{"formula": "amorphous GeS2", "case": "one He atom", "xc": "PBE0-D3(BJ) on r2SCAN+rVV10 geometries", "remark": "not checked against measurements; a learned potential made the glass", "solution energy at the most stable site (relative to the free gas, negative if bound, median of 5 cells) [eV]": -0.04}